Within DFT (r2SCAN), N3 W1 Y1 (space group Pm) is found to have a ΔEf of -1.14 eV/atom. Within r²SCAN+rVV10, RbHgRuBr6 (space group P312) is found to have a ΔEf of -0.76 eV/atom.